Q: What does harmonic transition-state theory on r²SCAN+rVV10//rev-vdW-DF2 give for the breakup of surface-bound Al(N(CH<sub>3</sub>)<sub>2</sub>)Br<sub>2</sub> into surface-bound Al(N(CH<sub>3</sub>)<sub>2</sub>)Br and one Br adatom on aluminum-terminated gamma-TiAl(110) (remark: the same calculation in rev-vdW-DF2 missed its lab check on barriers; the slab's lower magnetic state isn't used)?
A: The log10(k<sub>f</sub>/s⁻¹) at 200 °C is 10.5, the log10(k<sub>f</sub>/s⁻¹) at 300 °C is 10.8, the log10(k<sub>f</sub>/s⁻¹) at 400 °C is 11.1, the log10 of the backward rate constant in site⁻¹ s⁻¹ at 300 °C and unit coverages is 11.5 and the base-10 logarithm of the reactive sticking coefficient at 300 °C is 0.0.

Task: estimate the harmonic transition-state theory on RPBE//rev-vdW-DF2 result for the formation of Ru(CH<sub>3</sub>C(O)CHC(CH<sub>2</sub>)O)(acac)2* + OH* from Ru(acac)3* + O* over Ru(10-15) (acac: acetylacetonate).
Answer: log10 of the forward rate coefficient in s⁻¹ per surface site at 200 °C, for unit coverages of the reactants -6.9, log10 of the forward rate coefficient in s⁻¹ per surface site at 300 °C, for unit coverages of the reactants -3.7, log10 of the forward rate coefficient in s⁻¹ per surface site at 400 °C, for unit coverages of the reactants -1.5 and log10 of the backward rate constant in site⁻¹ s⁻¹ at 300 °C and unit coverages -2.8

Q: What does harmonic transition-state theory on rev-vdW-DF2 give for the reaction CH2CHCH* → CHCHCH* + H* on Ni-terminated δ-Ni2Si(100) (axes b < a < c) (remark: this method missed its lab check on barriers)?
A: The log10(k<sub>f</sub>/s⁻¹) at 200 °C is 8.5, the log10(k<sub>f</sub>/s⁻¹) at 300 °C is 9.2, the log10(k<sub>f</sub>/s⁻¹) at 400 °C is 9.8 and the log10 of the backward rate constant in site⁻¹ s⁻¹ at 300 °C and unit coverages is 8.6.

Task: estimate the harmonic transition-state theory on r²SCAN+rVV10//rev-vdW-DF2 result for the reaction CH<sub>3</sub>CH<sub>2</sub>OH* + I* → CH<sub>3</sub>CH<sub>2</sub>O* + HI* on the Cu(111) surface (remark: the same calculation in rev-vdW-DF2 missed its lab check on barriers; only an estimate, as no saddle converged).
Answer: log10 of the forward rate coefficient in s⁻¹ per surface site at 200 °C, for unit coverages of the reactants -4.0, log10 of the forward rate coefficient in s⁻¹ per surface site at 300 °C, for unit coverages of the reactants -1.1, log10 of the forward rate coefficient in s⁻¹ per surface site at 400 °C, for unit coverages of the reactants 1.0 and log10 of the backward rate constant in site⁻¹ s⁻¹ at 300 °C and unit coverages 11.4

Task: estimate the harmonic transition-state theory on r²SCAN+rVV10//rev-vdW-DF2 result for the reaction Mo(CH2CHCH2)(Cp)* → Mo(Cp)* + CH2CHCH2* on Mo(321) (remark: the same calculation in rev-vdW-DF2 missed its lab check on barriers).
Answer: log10(k<sub>f</sub>/s⁻¹) at 200 °C 1.2, log10(k<sub>f</sub>/s⁻¹) at 300 °C 3.4, log10(k<sub>f</sub>/s⁻¹) at 400 °C 5.0 and log10 of the backward rate constant in site⁻¹ s⁻¹ at 300 °C and unit coverages 1.8

Q: What does harmonic transition-state theory on optB88-vdW//rev-vdW-DF2 give for the reaction CCHCCHC* → CCHC* + CHC* on Co(0001) (remark: the same calculation in rev-vdW-DF2 missed its lab check on barriers; the barrier may be too low, as DFT didn't follow the whole path)?
A: The log10(k<sub>f</sub>/s⁻¹) at 200 °C is 0.6, the log10(k<sub>f</sub>/s⁻¹) at 300 °C is 2.9, the log10(k<sub>f</sub>/s⁻¹) at 400 °C is 4.5 and the log10 of the backward rate constant in site⁻¹ s⁻¹ at 300 °C and unit coverages is 5.1.

Q: What does harmonic transition-state theory on optB88-vdW//rev-vdW-DF2 give for SiClI<sub>2</sub>* → SiI<sub>2</sub>* + Cl* on Si-terminated TiSi(210) (b < c < a) (remark: the same calculation in rev-vdW-DF2 missed its lab check on barriers; only an estimate, as no saddle converged)?
A: The log10(k<sub>f</sub>/s⁻¹) at 200 °C is 13.0, the log10(k<sub>f</sub>/s⁻¹) at 300 °C is 13.1 and the log10(k<sub>f</sub>/s⁻¹) at 400 °C is 13.1.

Task: estimate the harmonic transition-state theory on RPBE//rev-vdW-DF2 result for SiI<sub>2</sub>CH<sub>3</sub>(a) → CH<sub>3</sub>(a) + SiI<sub>2</sub>(a) at the Si-terminated WSi<sub>2</sub>(112) surface, tetragonal polymorph (remark: only an estimate, as no saddle converged).
Answer: log10(k<sub>f</sub>/s⁻¹) at 200 °C -0.7, log10(k<sub>f</sub>/s⁻¹) at 300 °C 1.6 and log10(k<sub>f</sub>/s⁻¹) at 400 °C 3.2